Calculated properties

formula & case & theory & remark & result \\
\hline
freestanding Hf₀.₅Zr₀.₅O₂ membrane with (111) faces and 5 cation layers, derived from the monoclinic P21/c polymorph & alternating Hf and Zr planes, 2 H₂O adsorbed per 49 Å² cell on each surface & r²SCAN+rVV10 & not checked against measurements; sensitive to the arrangement of H & avg. O bond length (O CN = 2, higher-E_vac side) 2.07 angstrom; average Bader charge of 2-fold cation-coordinated oxygen at the higher-vacuum-level surface -1.32 e; avg. O bond length (O CN = 3, higher-E_vac side) 2.13 angstrom; average Bader charge of 3-fold cation-coordinated oxygen at the higher-vacuum-level surface -1.32 e; avg. O bond length (O CN = 4, higher-E_vac side) 2.20 angstrom; average Bader charge of 4-fold cation-coordinated oxygen at the higher-vacuum-level surface -1.35 e \\
freestanding HfO₂ membrane with (1̄11) faces and 5 cation layers, derived from the monoclinic P21/c polymorph & under -3% biaxial strain, clean surfaces & r²SCAN+rVV10 & not checked against measurements & mean bond distance from surface O to its 2 nearest-neighbor cations 1.96 angstrom; mean QTAIM charge of surface O with 2 nearest-neighbour cations -1.21 e; mean bond distance from surface O to its 3 nearest-neighbor cations 2.10 angstrom; mean QTAIM charge of surface O with 3 nearest-neighbour cations -1.32 e; mean bond distance from surface O to its 4 nearest-neighbor cations 2.16 angstrom; mean QTAIM charge of surface O with 4 nearest-neighbour cations -1.35 e \\